Computed values

* Hf2Co2Al intermetallic in #127, element: H: DFT (r2SCAN) calculated E_g after H filling 0.00 eV